In<sub>2</sub>AlCu<sub>3</sub>Y<sub>3</sub> (space group Amm2), ordering with Amm2 symmetry, 33% of pairs unlike
functional: DFT (r2SCAN)
theoretical energy band gap: 0.00 eV

Co4Ni3 (space group Cm)
functional: PBEsol+DMFT
theoretical energy band gap: 0.00 eV

Mg2Cd3S5 (space group I-4m2)
functional: rSCAN
theoretical energy band gap: 2.32 eV

IrTeBr (space group C2/m)
functional: HSE06+D3(BJ)
theoretical energy band gap: 1.50 eV